Mg-Ge codoped zincblende GaN with 25% and 25% of the cations replaced, respectively, cell and ions relaxed to zero stress, single Ga24Mg12Ge12N48 SQS cell by HSE06 on r2SCAN+rVV10 geometries (remark: this method missed its lab check) → calculated bandgap energy (counting any defect levels) 2.45 eV
perovskite-type BaZrO3 co-doped on the Zr sublattice with 1 Zn and 2 Ta per 8 formula units, space group P4/mmm, lowest-energy configuration sampled, fully relaxed at zero pressure by HSE06 on r2SCAN+rVV10 geometries (remark: not checked against measurements; its symmetry isn't settled) → calculated bandgap energy 3.98 eV
polar Pca2₁ phase of ZrO2 doped with N on 3.12% of anion sites and compensated by vacancies on 1.56% of O sites, (001) film strained 0% biaxially, Zr32O61N2 model cell, O migrating across the cation planes during uniform switching via Pbcm by HSE06 on r2SCAN+rVV10 geometries → calculated bandgap energy (at the transition state) 4.04 eV
B-Gd codoped zincblende AlN with 12.5% and 12.5% of the cations replaced, respectively, cell and ions relaxed to zero stress, single Al36B6Gd6N48 SQS cell by DFT-PBEsol (remark: the same calculation in HSE06 missed its lab check; 4f levels left out) → calculated bandgap energy (counting any defect levels) 2.21 eV
polar Pca2₁ phase of ZrO2 with 6.25 cat.% La and compensating vacancies on 1.56% of O sites, ε_xx = ε_yy = -3% referred to the polar phase's (111) plane, this phase's own lowest-energy orientation, one SQS realization, Zr30La2O63 by HSE06 on r2SCAN+rVV10 geometries (remark: not checked against measurements) → calculated bandgap energy (counting any defect levels) 5.09 eV
lanthanum and tungsten co-doped ZrO2, antipolar orthorhombic phase (Pbca), at 6.25% and 3.12% of cation sites, respectively, cell and ions relaxed to zero stress, single Zr29La2WO64 SQS cell by DFT-r2SCAN (remark: not checked against measurements) → calculated bandgap energy (counting any defect levels) 2.99 eV